ZrVMn4 (space group F-43m, no. 216), neutral vanadium on the Zr site, 24-atom cell, chemical potentials of the pure elements by MS-PBEl (remark: doubtful: it includes the strain energy of another functional's geometry) -> defect formation energy 0.88 eV
CaAlF6 (space group Fm-3m, no. 225), neutral missing Al atom, 32-atom cell, chemical potentials of the pure elements by r2SCAN meta-GGA -> defect formation energy 21.06 eV
RbLuO2 (space group P63/mmc, no. 194), neutral missing Lu atom, 32-atom cell, chemical potentials of the pure elements by r2SCAN+D3(BJ) -> defect formation energy 13.38 eV
CdHg3ZnS5 (space group Cm), neutral Hg vacancy (site 3 of 3), 30-atom cell, from the pure elements by OFR2 (remark: doubtful: it includes the strain energy of another functional's geometry) -> defect formation energy 2.51 eV
V2AuS4 (space group Imm2, no. 44), neutral missing Au atom, 35-atom cell, chemical potentials of the pure elements by GGA-PBEsol -> defect formation energy 0.34 eV
Cs4Ag2PBi (space group Amm2, no. 38), neutral missing Bi atom, 32-atom cell, chemical potentials of the pure elements by SevenNet-l3i5 (machine-learned potential) -> defect formation energy 1.65 eV
Ca5Ga3 (space group Fmmm, no. 69), neutral missing Ga atom (site 2 of 3), Ga-rich environment, 32 atoms per supercell by HSE06 hybrid DFT (remark: doubtful: it includes the strain energy of another functional's geometry) -> defect formation energy 1.19 eV
Mg14NiSn (space group Amm2, no. 38), neutral missing Mg atom (site 2 of 7), 32-atom cell, chemical potentials of the pure elements by PET-OMat-S (machine-learned potential) -> defect formation energy 0.79 eV
Ti3VO8 (space group Immm, no. 71), neutral native O interstitial, 36-atom cell, chemical potentials of the pure elements by GGA-PBEsol -> defect formation energy 0.80 eV
MgCdZn4Te6 (space group P1, no. 1), neutral H in an interstitial position, 36-atom cell, chemical potentials of the pure elements by HSE06 hybrid DFT (remark: doubtful: it includes the strain energy of another functional's geometry) -> defect formation energy 2.27 eV
NaAlP2Se6, neutral Al vacancy in a sheet, 40-atom cell, from the pure elements by GGA-PBEsol (remark: doubtful) -> defect formation energy 4.94 eV
BaLa4FeCu4O13 (space group P4/m), neutral O vacancy (next to 2 Fe), 46-atom cell, from the pure elements by r2SCAN+rVV10 (remark: doubtful: it includes the strain energy of another functional's geometry) -> defect formation energy 3.52 eV
NaSr2InBr6 (space group R3, no. 146), neutral missing Sr atom (site 2 of 2), 30-atom cell, chemical potentials of the pure elements by GGA-PBEsol (remark: doubtful: a reported test of magnetic order or of stability may not show what is said of it) -> defect formation energy 5.17 eV
AuGa5Te8 (space group C2, no. 5), neutral native Te interstitial, 56-atom cell, chemical potentials of the pure elements by MS-B86bl (remark: doubtful: it includes the strain energy of another functional's geometry) -> defect formation energy 1.79 eV
Fe2Co5Si (space group Pbam, no. 55), neutral missing Fe atom, 32-atom cell, chemical potentials of the pure elements by HSE06 hybrid DFT (remark: doubtful: it includes the strain energy of another functional's geometry) -> defect formation energy 1.73 eV
Zr4Zn3Al (space group P4/mmm, no. 123), neutral missing Zn atom (site 1 of 2), 32-atom cell, chemical potentials of the pure elements by GGA-PBEsol -> defect formation energy 2.14 eV
Sc6In2O (space group Fm-3m, no. 225), neutral missing Sc atom, 36-atom cell, chemical potentials of the pure elements by SevenNet-l3i5 (machine-learned potential) -> defect formation energy 1.20 eV
Hf5Ti2C7 (space group P-1), neutral Hf vacancy (site 3 of 3), 42-atom cell, from the pure elements by GGA-PBEsol -> defect formation energy 9.33 eV
SrLaRu2Ge2 (space group P4mm), neutral Ru vacancy, 24-atom cell, from the pure elements by GGA-PBEsol -> defect formation energy 1.27 eV
Ga3Al5As8 (space group Pm), neutral As vacancy (site 3 of 8), 32-atom cell, from the pure elements by GGA-PBEsol -> defect formation energy 3.72 eV
magnesium telluride (space group R-3m, no. 166), neutral F in an interstitial position, Mg-rich environment, 28 atoms per supercell by DFT-LDA (remark: doubtful: it includes the strain energy of another functional's geometry) -> defect formation energy -2.97 eV
Sc3AsTe3 (space group P21/m), neutral As vacancy, 28-atom cell, from the pure elements by PET-MAD-S 1.6 (machine-learned potential) -> defect formation energy 4.17 eV
VNbW2O10 (space group P4mm), neutral V-on-W antisite, 28-atom cell, from the pure elements by r2SCAN meta-GGA (remark: doubtful) -> defect formation energy -1.63 eV
ordered BeHgS0.5Te1.5 (space group Pmm2, no. 25), neutral S on the Te site (next to 2 Be), 32-atom cell, chemical potentials of the pure elements by r2SCAN+D4 (remark: doubtful: it includes the strain energy of another functional's geometry) -> defect formation energy -0.60 eV